DFT results

| crystal | symmetry | method | remark | result |
|---|---|---|---|---|
| Sc0.6Al0.4O1.5/Si heterojunction | - | r2SCAN | a learned potential made the glass; this method failed its lab check | insulator density 3.443 g/cm³; insulator's optical permittivity 3.622 |
| hexagonal TaMoCo6 | P-6m2, no. 187 | r2SCAN + spin-orbit coupling | - | orbital moments (spins along [210], Ta) -0.002 μB; orbital moments (spins along [210], Mo) -0.004 μB |